Simulation summary

At the r²SCAN+rVV10 level, the reaction O-[C3H9Si]* + AlHMe2 → O-AlHMe* + [C3H9Si]Me (AlHMe2 = hydridodimethylaluminium) at a full inhibitor layer of (dimethylamino)trimethylsilane (bound by SiMe3(NMe2) + H* → SiC3H9* + C2H7N; 2.8 per nm²), less one molecule per cell, on amorphous SiO2 with 4.1×10¹⁴ OH/cm² (1.45 nm² periodic slab model) (remark: one patch of a glass that a learned potential made; the slab has a lower form) shows a Bader charge of the reacting O atom at the transition state of -1.72 e, a Bader charge of the reacting Si atom at the transition state of 2.88 e, a Bader charge of the reacting Al atom at the transition state of 2.43 e and a Bader charge of the reacting C atom at the transition state of -0.76 e. According to r²SCAN+rVV10, the reaction O-H* + Y(MeCp)3 → O-Y(MeCp)2* + MeCpH (Y(MeCp)3 = tris(methylcyclopentadienyl)yttrium) at a full inhibitor layer of butanethiol (bound by BuSH + OH* → C4H9S* + H2O; 3.3 per nm²), less one molecule per cell, on amorphous HfO2 with 6.7×10¹⁴ OH/cm² (1.19 nm² periodic slab model) (remark: an unconfirmed saddle; one patch of a glass that a learned potential made) has a Bader charge of the reacting O atom at the transition state of -1.27 e, a Bader charge of the reacting H atom at the transition state of 0.36 e, a Bader charge of the reacting Y atom at the transition state of 2.03 e and a Bader charge of the reacting C atom at the transition state of -0.22 e. At the r²SCAN+rVV10 level, the reaction O-H* + MoCl5 → O-MoCl4* + HCl at a full inhibitor layer of 1,2-ethanedithiol (bound by ethanedithiol + OH* → C2H5S2* + H2O; 2.7 per nm²) on amorphous Al2O3 with 7.2×10¹⁴ OH/cm² (1.11 nm² periodic slab model) (remark: an unconfirmed saddle; one patch of a glass that a learned potential made; the slab has a lower form) shows a Bader charge of the reacting O atom at the transition state of -1.29 e, a Bader charge of the reacting H atom at the transition state of 0.48 e, a Bader charge of the reacting Mo atom at the transition state of 2.19 e and a Bader charge of the reacting Cl atom at the transition state of -0.47 e. According to r²SCAN+rVV10, the reaction [CH3O]* + Ru(chd)(CO)3 → [CH3O]Ru(chd)(CO)2* + CO (Ru(chd)(CO)3 = tricarbonyl(1,3-cyclohexadiene)ruthenium) at a full inhibitor layer of trimethoxy(propyl)silane (bound by Si(nPr)(OMe)3 → SiC5H13O2* + CH3O*; 1.7 per nm²), less one molecule per cell, on TiN(100) (clean surface) (1.78 nm² periodic slab model) (remark: a spectator ligand has slipped on or left its metal) has a Bader charge of the reacting O atom at the transition state of -1.19 e, a Bader charge of the reacting Ru atom at the transition state of 0.95 e and a Bader charge of the reacting C atom at the transition state of 1.16 e. According to r²SCAN+rVV10, the reaction [C4H9O3P]H* + MoCl5 → [C4H9O3P]MoCl4* + HCl at a full inhibitor layer of butylphosphonic acid (bound by BuPO3H2 → PC4H10O3* + ½ H2; 5.4 per nm²), less one molecule per cell, on bare Co(0001) slab (1.47 nm² periodic slab model) has a Bader charge of the reacting O atom at the transition state of -1.49 e, a Bader charge of the reacting H atom at the transition state of 0.43 e, a Bader charge of the reacting Mo atom at the transition state of 1.72 e and a Bader charge of the reacting Cl atom at the transition state of -0.41 e. According to r²SCAN+rVV10, the reaction O-H* + RuCp2 → O-Ru(C5H5)* + CpH (RuCp2 = bis(cyclopentadienyl)ruthenium) on disordered RuO2 layer on Ru(0001), with 3.8 OH per nm² (a model of ruthenium's native oxide) (1.57 nm² cell) (remark: one patch of a glass that a learned potential made) has a Bader charge of the reacting O atom at the transition state of -1.01 e, a Bader charge of the reacting H atom at the transition state of 0.40 e and a Bader charge of the reacting Ru atom at the transition state of 0.87 e. At the r²SCAN+rVV10 level, the reaction O-[C6H11]* + MoCl5 → O-MoCl4* + [C6H11]Cl* at a full inhibitor layer of 3-hexyne (bound by hexyne + H* → C6H11*; 2.8 per nm²) on wz-CoO(0001) with 5.7 bridging OH nm⁻², as a model of the native oxide on cobalt (1.40 nm² periodic slab model) (remark: an unconfirmed saddle; other bonds change too) shows a Bader charge of the reacting O atom at the transition state of -0.86 e, a Bader charge of the reacting C atom at the transition state of 0.15 e, a Bader charge of the reacting Mo atom at the transition state of 2.20 e and a Bader charge of the reacting Cl atom at the transition state of -0.23 e. At the r²SCAN+rVV10 level, the reaction O-H* + Mo(MeCp)(CO)2(NO) → O-Mo(CO)2(NO)* + MeCpH (Mo(MeCp)(CO)2(NO) = dicarbonyl(methylcyclopentadienyl)(nitrosyl)molybdenum) on amorphous Ta2O5 with 4.7×10¹⁴ OH/cm² (1.27 nm² periodic slab model) (remark: one patch of a glass that a learned potential made; the slab has a lower form) shows a Bader charge of the reacting O atom at the transition state of -1.28 e, a Bader charge of the reacting H atom at the transition state of 0.48 e and a Bader charge of the reacting Mo atom at the transition state of 1.71 e. According to r²SCAN+rVV10, the reaction [C2H3O2]* + Ru(acac)2(CO)2 → [C2H3O2]Ru(acac)2(CO)* + CO (Ru(acac)2(CO)2 = bis(acetylacetonato)dicarbonylruthenium) at a full inhibitor layer of acetic acid (bound by AcOH → C2H3O2* + ½ H2; 7.6 per nm²), less one molecule per cell, on bare Ru(0001) (1.57 nm² cell) (remark: an unconfirmed saddle) has a Bader charge of the reacting O atom at the transition state of -1.20 e, a Bader charge of the reacting Ru atom at the transition state of 1.39 e and a Bader charge of the reacting C atom at the transition state of 1.21 e. According to r²SCAN+rVV10, the reaction Mo(CO)6 → Mo(CO)5* + CO on hydroxylated rutile SnO2(110), with 4.7 terminal OH and 4.7 bridging OH per nm² (1.29 nm² cell) (remark: sensitive to the slab's thickness) has a Bader charge of the reacting O atom at the transition state of -1.26 e, a Bader charge of the reacting Mo atom at the transition state of 1.47 e and a Bader charge of the reacting C atom at the transition state of 1.11 e. At the r²SCAN+rVV10 level, the reaction O-H* + Mo(MeCp)(CO)2(NO) → O-Mo(CO)2(NO)* + MeCpH (Mo(MeCp)(CO)2(NO) = dicarbonyl(methylcyclopentadienyl)(nitrosyl)molybdenum) on OH-terminated a-MoO3 (4.1 OH/nm²) as a model for molybdenum native oxide (1.46 nm² periodic slab model) (remark: one patch of a glass that a learned potential made) shows a Bader charge of the reacting O atom at the transition state of -1.08 e, a Bader charge of the reacting H atom at the transition state of 0.42 e and a Bader charge of the reacting Mo atom at the transition state of 1.80 e. At the r²SCAN+rVV10 level, the reaction MoO2Cl2 → MoOCl2* + O* at a full inhibitor layer of (dimethylamino)dimethyl(octyl)silane (bound by SiMe2(nOct)(NMe2) → SiC12H28N* + ½ H2; 2.6 per nm²) on bare Mo(110) slab (1.54 nm² periodic slab model) shows a Bader charge of the reacting O atom at the transition state of -1.17 e. According to r²SCAN+rVV10, the reaction O-[C4H12NSi]* + MoCl5 → O-MoCl4* + [C4H12NSi]Cl at a full inhibitor layer of bis(dimethylamino)dimethylsilane (bound by SiMe2(NMe2)2 + H* → SiC4H12N* + C2H7N; 2.0 per nm²) on β-Si3N4(0001) surface terminated with 6.0 OH nm⁻² and 6.0 NH nm⁻² (1.50 nm² periodic slab model) (remark: an unconfirmed saddle; the slab has a lower form) has a Bader charge of the reacting O atom at the transition state of -1.53 e, a Bader charge of the reacting Si atom at the transition state of 2.91 e and a Bader charge of the reacting Mo atom at the transition state of 1.92 e. At the r²SCAN+rVV10 level, the reaction C6H9* + H2O → hexyne + OH* at a full inhibitor layer of 3-hexyne (bound by hexyne → C6H9* + ½ H2; 3.0 per nm²) on bare Pt(111) slab (1.67 nm² periodic slab model) shows a Bader charge of the reacting O atom at the transition state of -1.05 e and a Bader charge of the reacting H atom at the transition state of 0.42 e. According to r²SCAN+rVV10, the reaction O-[C4H12NSi]* + HfCl4 → O-HfCl3* + [C4H12NSi]Cl at a full inhibitor layer of bis(dimethylamino)dimethylsilane (bound by SiMe2(NMe2)2 + H* → SiC4H12N* + C2H7N; 1.4 per nm²), less one molecule per cell, on Cu2O(100) with 5.6 bridging OH per nm² (a model of copper's native oxide) (1.43 nm² cell) has a Bader charge of the reacting O atom at the transition state of -1.33 e, a Bader charge of the reacting Si atom at the transition state of 2.92 e and a Bader charge of the reacting Cl atom at the transition state of -0.65 e. At the r²SCAN+rVV10 level, the reaction C4H9S* + H* → BuSH at a full inhibitor layer of butanethiol (bound by BuSH + OH* → C4H9S* + H2O; 5.8 per nm²) on OH-terminated hexagonal La2O3(0001) at a coverage of 10.0 OH nm⁻² (1.20 nm² periodic slab model) (remark: the slab has a lower form; the surface has many forms, and lower ones may exist) shows a Bader charge of the reacting O atom at the transition state of -1.31 e, a Bader charge of the reacting H atom at the transition state of 0.27 e and a Bader charge of the reacting S atom at the transition state of -0.43 e.